Calculated properties

Calculations on Cs₂PbF₂Cl₂(100) [I4/mmm] (9.7-Å-thick slab) with PBEsol yield a surface energy of 0.17 J/m². Calculations on TlCdInBr₆(11-20) [P312] (14.0-Å-thick slab) with LDA yield a calculated band gap of 2.61 eV. Calculations on a neutral Li vacancy in LiZn2GaO4 [I-42m] (32-atom cell) with PBEsol yield a net spin moment of the cell of 1 μB and a largest spin moment on one atom of 0.155 μB. Calculations on a slab model of the (10-10) surface of TiPdIn (thickness ≈ 8 Å, Ga substituted for the outermost In) with HSE06 yield a calculated band gap of 0.00 eV.